Task: estimate the r2SCAN+rVV10 with HSE06 band edges result for Fm-3m NaCl(100) on Fm-3m LaN(100).
Answer: hole barrier from the film into the substrate -3.70 eV and electron barrier from the substrate into the film 2.35 eV

Q: What does r2SCAN+rVV10 with HSE06 band edges give for C2/m Ga4GeO8(20-1) on R-3 CaPtF6(11-20)?
A: The hole barrier from the film into the substrate is 0.706 eV and the electron barrier from the substrate into the film is 0.308 eV.

Task: estimate the r2SCAN+rVV10 with HSE06 band edges result for a BaO(100)/La$_4$Ti$_3$O$_{12}$(0001) stack, coincidence cell 2.
Answer: hole barrier from the film into the substrate 1.01 eV and electron barrier from the substrate into the film -0.260 eV

Q: What does r2SCAN+rVV10 with HSE06 band edges give for a SrSe(100)/ZrCoBi(100) stack?
A: The hole barrier from the film into the substrate is -1.95 eV and the electron barrier from the substrate into the film is -0.308 eV.

Q: What does r2SCAN+rVV10 with HSE06 band edges give for Fm-3m Na2O(111) on P-3m1 CaMg2N2(10-11), fit 2?
A: The hole barrier from the film into the substrate is -1.91 eV and the electron barrier from the substrate into the film is -1.62 eV.

Q: What does r2SCAN+rVV10 with HSE06 band edges give for a BaF$_2$(111)/hexagonal MoS$_2$(0001) stack?
A: The hole barrier from the film into the substrate is -3.43 eV and the electron barrier from the substrate into the film is 3.96 eV.

Task: estimate the r2SCAN+rVV10 with HSE06 band edges result for a ZnTe(110)/ScNbO$_4$(110) stack.
Answer: hole barrier from the film into the substrate 3.23 eV and electron barrier from the substrate into the film 0.126 eV

Q: What does r2SCAN+rVV10 with HSE06 band edges give for P-3m1 MgBe2N2(10-11) on R3m InGaZnO4(11-20)?
A: The hole barrier from the film into the substrate is 1.77 eV and the electron barrier from the substrate into the film is 4.21 eV.

Q: What does r2SCAN+rVV10 with HSE06 band edges give for a BaF$_2$(110)/MgF$_2$(110) stack?
A: The hole barrier from the film into the substrate is 0.961 eV and the electron barrier from the substrate into the film is 0.165 eV.

Q: What does r2SCAN+rVV10 with HSE06 band edges give for a Rb$_2$S(111)/CdTe(110) stack?
A: The hole barrier from the film into the substrate is 1.18 eV and the electron barrier from the substrate into the film is 2.85 eV.

Task: estimate the r2SCAN+rVV10 with HSE06 band edges result for a Si(110)/Gd$_3$NbO$_7$(100) stack, coincidence cell 2 (remark: 4f levels left out).
Answer: hole barrier from the film into the substrate 3.38 eV and electron barrier from the substrate into the film 0.241 eV

Q: What does r2SCAN+rVV10 with HSE06 band edges give for a SnO$_2$(100)/rhombohedral Al$_2$O$_3$(0001) stack?
A: The hole barrier from the film into the substrate is -1.44 eV and the electron barrier from the substrate into the film is -6.78 eV.

Q: What does r2SCAN+rVV10 with HSE06 band edges give for a LiCl(100)/SrO$_2$(001) stack?
A: The hole barrier from the film into the substrate is -1.14 eV and the electron barrier from the substrate into the film is 2.05 eV.

Task: estimate the r2SCAN+rVV10 with HSE06 band edges result for a TiS$_3$(001)/In$_2$O$_3$(100) stack.
Answer: hole barrier from the film into the substrate 2.07 eV and electron barrier from the substrate into the film 0.558 eV

Q: What does r2SCAN+rVV10 with HSE06 band edges give for Fd-3m CoAl2O4(110) on F-43m AlP(110)?
A: The hole barrier from the film into the substrate is -1.41 eV and the electron barrier from the substrate into the film is 1.41 eV.

Q: What does r2SCAN+rVV10 with HSE06 band edges give for a LiF(100)/BeO$_2$H$_2$(001) stack?
A: The hole barrier from the film into the substrate is -1.64 eV and the electron barrier from the substrate into the film is 2.61 eV.

Task: estimate the r2SCAN+rVV10 with HSE06 band edges result for a CaS(100)/LaScO$_3$(001) stack.
Answer: hole barrier from the film into the substrate 1.23 eV and electron barrier from the substrate into the film -1.21 eV

Task: estimate the r2SCAN+rVV10 with HSE06 band edges result for an InP(110)/CuInSe$_2$(110) stack.
Answer: hole barrier from the film into the substrate -0.182 eV and electron barrier from the substrate into the film 0.458 eV

Q: What does r2SCAN+rVV10 with HSE06 band edges give for Ia-3 Mg3P2(110) on Pnma LaYO3(100)?
A: The hole barrier from the film into the substrate is 1.93 eV and the electron barrier from the substrate into the film is -2.19 eV.

Q: What does r2SCAN+rVV10 with HSE06 band edges give for a MgSiAs$_2$(110)/AgGaS$_2$(110) stack?
A: The hole barrier from the film into the substrate is 0.799 eV and the electron barrier from the substrate into the film is 0.285 eV.

Task: estimate the r2SCAN+rVV10 with HSE06 band edges result for a BeO(11$\bar{2}$0)/HfS$_2$(0001) stack.
Answer: hole barrier from the film into the substrate -1.58 eV and electron barrier from the substrate into the film 6.16 eV

Q: What does r2SCAN+rVV10 with HSE06 band edges give for a Mg$_2$Si(111)/BaF$_2$(111) stack?
A: The hole barrier from the film into the substrate is 7.28 eV and the electron barrier from the substrate into the film is -1.02 eV.

Task: estimate the r2SCAN+rVV10 with HSE06 band edges result for an AgAlSe$_2$(101)/TiO$_2$(110) [P4$_2$/mnm] stack.
Answer: hole barrier from the film into the substrate 2.71 eV and electron barrier from the substrate into the film 1.65 eV

Task: estimate the r2SCAN+rVV10 with HSE06 band edges result for a KF(100)/Si(110) stack, coincidence cell 4.
Answer: hole barrier from the film into the substrate -4.55 eV and electron barrier from the substrate into the film 2.74 eV

Task: estimate the r2SCAN+rVV10 with HSE06 band edges result for a NaCl(100)/LiH(100) stack, coincidence cell 2.
Answer: hole barrier from the film into the substrate -2.25 eV and electron barrier from the substrate into the film 0.476 eV

Q: What does r2SCAN+rVV10 with HSE06 band edges give for a hexagonal Si$_3$N$_4$(10$\bar{1}$0)/BaTe$_3$(100) stack?
A: The hole barrier from the film into the substrate is -1.83 eV and the electron barrier from the substrate into the film is 2.58 eV.

Q: What does r2SCAN+rVV10 with HSE06 band edges give for a SrF$_2$(111)/cubic HfO$_2$(111) stack?
A: The hole barrier from the film into the substrate is -2.59 eV and the electron barrier from the substrate into the film is 1.05 eV.

Q: What does r2SCAN+rVV10 with HSE06 band edges give for a NaBr(100)/ZnSe(100) stack, coincidence cell 2?
A: The hole barrier from the film into the substrate is -2.20 eV and the electron barrier from the substrate into the film is 0.798 eV.

Task: estimate the r2SCAN+rVV10 with HSE06 band edges result for a KMgF$_3$(100)/Ge(110) stack, coincidence cell 3.
Answer: hole barrier from the film into the substrate -4.91 eV and electron barrier from the substrate into the film 4.22 eV

Task: estimate the r2SCAN+rVV10 with HSE06 band edges result for a rhombohedral CuAlO$_2$(01$\bar{1}$2)/AgAlO$_2$(10$\bar{1}$0) stack.
Answer: hole barrier from the film into the substrate 1.50 eV and electron barrier from the substrate into the film 2.12 eV

Task: estimate the r2SCAN+rVV10 with HSE06 band edges result for a trigonal SiO$_2$(10$\bar{1}$0)/ZnSe(110) stack.
Answer: hole barrier from the film into the substrate -3.06 eV and electron barrier from the substrate into the film 2.46 eV

Q: What does r2SCAN+rVV10 with HSE06 band edges give for Fm-3m RbCl(100) on Pnma Ca2GeO4(101)?
A: The hole barrier from the film into the substrate is -1.01 eV and the electron barrier from the substrate into the film is -0.175 eV.